Crystal; Method; Remark; Result
one Na adatom on 6% biaxially tensile-strained free-standing monolayer 1H-MoS2 with two S vacancies, one on each face, as near as they can be; r2SCAN+rVV10; "this method missed its lab check; the highest hop lies on one face, not in the crossing"; "transition-state energy for penetration relative to the free atom -1.88 eV; energy change on moving one Na atom from the bulk to the transition state for crossing the sheet -0.74 eV; energy at the top of the pass-through path measured from the adatom state on the pristine monolayer 0.54 eV"
one S atom on suspended monolayer hexagonal BN with a tetravacancy of one N and its three bonded neighbours; r2SCAN+rVV10; "r2SCAN+rVV10 missed the one such barrier measured; bonds of the sheet break open; the top is no saddle, but the path's highest minimum"; "transition-state energy for permeation relative to the free atom -6.73 eV; energy at the highest point of the path through the sheet, relative to an adatom on the pristine sheet -5.98 eV"
Sc adatom on free-standing O-doped 1H-MoTe2 monolayer (one upper-face Te replaced by O); HSE06+rVV10 on r2SCAN+rVV10 geometries; "the same calculation in r2SCAN+rVV10 missed its lab check; the highest hop lies on one face, not in the crossing"; "transition-state energy for penetration relative to the free atom -1.36 eV; energy at the top of the pass-through path measured from the adatom state on the pristine monolayer 0.22 eV"
one F atom on suspended monolayer hexagonal BN with a tetravacancy of one N and its three bonded neighbours; rev-vdW-DF2 on r2SCAN+rVV10 geometries; "r2SCAN+rVV10 missed the one such barrier measured; bonds of the sheet break open; partly strain, at r2SCAN+rVV10's lattice constant"; "transition-state energy for permeation relative to the free atom -2.88 eV; through-sheet TS energy relative to ½ F2 -1.70 eV; energy at the highest point of the path through the sheet, relative to an adatom on the pristine sheet -0.80 eV"
atomic silicon (one atom) on free-standing pristine ML 1H-WS2; HSE06-D3(BJ) on r2SCAN+rVV10 geometries; "r2SCAN+rVV10 missed the one such barrier measured; bonds of the sheet break open; partly strain, at r2SCAN+rVV10's lattice constant"; transition-state energy for permeation relative to the free atom 1.45 eV
one S atom on free-standing graphene with a six-atom hole (one ring) whose 6 rim atoms each carry one F; RPBE-D3(0) on r2SCAN+rVV10 geometries; "r2SCAN+rVV10 missed the one such barrier measured; partly strain, at r2SCAN+rVV10's lattice constant"; "transition-state energy for permeation relative to the free atom 0.57 eV; energy at the highest point of the path through the sheet, relative to an adatom on the pristine sheet 1.18 eV"